{"compound": "AlSb7O19", "space_group": "C2", "system": "no spin", "method": "DFT-r2SCAN", "density [g/cm³]": 6.50, "cohesive energy [eV/atom]": 4.40}